Calculated properties

* TiTaMnPt (F$\bar{4}$3m): GW (G0W0 from PBE) calculated energy band gap 0.00 eV
* MgAg$_2$SnSe$_4$ (I$\bar{4}$): evGW0@r2SCAN calculated energy band gap 1.29 eV
* Cu$_2$TeI$_3$Br$_3$ (P1): HSE06+D3(BJ) (remark: doubtful: this method may have relaxed the cell to another structure than the given one) calculated energy band gap 1.84 eV
* W$_2$RuN (P$\bar{6}$m2): PBEsol calculated energy band gap 0.00 eV
* MgCdInBi (Pmmm), -0.8% uniaxial strain along [001]: HSE06 calculated energy band gap 0.00 eV
* AlGaTa$_2$O$_8$ (Cm): DD-r2SCANH+SOC calculated energy band gap 6.95 eV
* Mo4ZnGaC2 (P-6m2): HSE06 calculated energy band gap 0.00 eV
* NiPtCu$_8$ (P4/m), (001) biaxial strain, ε = -0.8%: PBEsol calculated energy band gap 0.00 eV
* InGa$_2$BAs$_3$P (Cm): HSE06 calculated energy band gap 0.70 eV
* NiAs-type MgSe (P63/mmc): HSE06 calculated energy band gap 3.36 eV [measured: MgSe (zinc blende, F-43m): band gap = 4.05 eV (300 K)]
* Ba$_2$SrCu$_3$O$_6$ (C2/m), (100) biaxial strain, ε = +0.8%: r2SCAN+SOC calculated energy band gap 0.00 eV
* KNaYScS$_4$ (P2/m): HISS calculated energy band gap 3.47 eV
* LiAgSe (P6$_3$/mmc): r2SCAN calculated energy band gap 0.35 eV
* Y4AuZn2Al (R-3m): r2SCAN calculated energy band gap 0.00 eV
* L12 Ni$_3$Ge: OFR2 calculated energy band gap 0.00 eV
* Cs$_2$LiSbBr$_6$ (Fm$\bar{3}$m): HSE06 calculated energy band gap 3.05 eV
* sinoite (disilicon dinitride oxide), (100) biaxial strain, ε = -0.8%: PBEsol calculated energy band gap 5.01 eV
* Mg$_4$CuGa (I422), (100) biaxial strain, ε = -3%: HSE06 calculated energy band gap 0.00 eV
* Rh$_3$Pd$_3$Zn$_3$InGa$_2$ (Cmm2): HSE06 calculated energy band gap 0.00 eV
* Sc$_3$Ir$_2$Ag (Cmmm): HSE12 calculated energy band gap 0.00 eV
* InCrO$_2$ (R$\bar{3}$m), (11$\bar{2}$0) biaxial strain, ε = +0.5%: HLE17 calculated energy band gap 0.00 eV
* In$_3$GaP$_2$Sb$_2$ (C2/m): HSE06 calculated energy band gap 0.00 eV
* TiGeO4 (I-4m2), +2% biaxial strain in the (001) plane: r2SCAN calculated energy band gap 2.77 eV
* Zr$_2$InN (R$\bar{3}$m): HSE12s calculated energy band gap 0.00 eV